Calculated properties

| crystal | symmetry | functional | result |
|---|---|---|---|
| ScZrPd6 | I4mm | r2SCAN | ΔHf -0.83 eV/atom |
| Pb6Lu2O9 | Cccm, orthorhombic | r2SCAN | average volume per atom 18.8 A^3/atom |